## Hf segregated at the Σ5 (310)[001] symmetric tilt grain boundary in bcc Mo, area per solute atom of 0.78 nm²
DFT-PBEsol results
remark: the same calculation in r2SCAN missed its lab check
E_seg at the most favorable segregation site, relative to a substitutional site in bulk Mo (negative if bound): -0.31 eV